NaHO [P4/nmm] by LC-ωPBE → calculated minimum direct band gap 10.88 eV, median energy of optical transitions 19.00 eV
C3 I3 N3 [R-3c], P = 1.5 GPa by rVV10 → calculated minimum direct band gap 2.109 eV
HP1-silicon disulfide, ε_[001] = -2.4%, uniaxial by r2SCAN+D3(BJ) → calculated minimum direct band gap 3.638 eV
C30H12S4 [P-1] by rVV10 → calculated minimum direct band gap 0.698 eV
yavapaiite-type SrGeP2O8 [C2/m] by DD-r2SCANH → calculated minimum direct band gap 8.804 eV, median energy of optical transitions 16.92 eV
Al2 C6 Cl10 N2 S4 [P-1], P = 0.5 GPa by r2SCAN+D4 → calculated minimum direct band gap 0.913 eV
Pb4 S3 Se2 Sn1 [I4/mmm], ε_[110] = +1%, uniaxial by DFT-HSE06 → calculated minimum direct band gap 0.517 eV, E_strained − E_unstrained 1.001 meV/atom, σ_uniaxial (tensile > 0) 1.204 GPa
C8H18N2O4 [C2/m], at 1 GPa by evGW0@r2SCAN → calculated minimum direct band gap 8.677 eV
Cl4 Cu4 I2 K1 Rb1 [Pm], (100) in-plane biaxial strain of +1.5% by DFT-PBEsol → calculated minimum direct band gap 2.011 eV
Ag3 S1 Se3 Ta1 [R3m], (11-20) in-plane biaxial strain of -1% by MGGAC → calculated minimum direct band gap 2.497 eV
chalcopyrite copper aluminum sulfide, (001) in-plane biaxial strain of +1% by WC → calculated minimum direct band gap 1.946 eV; vs measured: unstrained CuAlS2 (I-42d): band gap = 3.6 eV (direct)
Be1 Mg1 P4 Si2 [I-4] by DFT-HSE06 → calculated minimum direct band gap 1.976 eV, directionally averaged hole effective mass (harmonic mean) 0.395 m0
Ga6 In1 P4 Sb3 [Cm] by DFT-HSE06 → calculated minimum direct band gap 0.743 eV
Zn2CdS3 [Cmc21] by MS-B86bl → calculated minimum direct band gap 2.139 eV
CuAu-ordered Ga2PAs by HSE06@PBE → calculated minimum direct band gap 1.928 eV; vs measured: GaP0.5As0.5 (alloy, F-43m): smallest direct gap = 2.04 eV (polycrystal, 1e+17 carriers per cm³, 300 K, electroreflectance)
Al3 Ba2 In1 O8 [P3], lattice parameters set to Ba2Al3GaO8 values by DFT-HSE06 → calculated minimum direct band gap 4.770 eV